Computed values

triclinic In₅Ga₃Te₂Se₆ (P1), Sn replacing In (Sn_In) (site 1 of 5), substituted fraction x = 1/10 / optPBE-vdW (remark: doubtful: it includes the strain energy of another functional's geometry) / substitution energy: 0.99 eV
Pt(001) slab, film thickness 9.8 Å / PBEsol / surface energy: 2.26 J/m2; vs experimental value: Pt (Fm-3m): mean surface energy = 2.28 J/m² (solid at melting point)
tetragonal Cu₃Ge(100) slab (I4/mmm), film thickness 7.3 Å / r2SCAN+SOC / density of states within about 0.2 eV of the Fermi level: 0.328 states/eV per atom
hexagonal NbPdGe (P6̄2m) / optB88-vdW / density of states within about 0.4 eV of the Fermi level: 0.736 states/eV per atom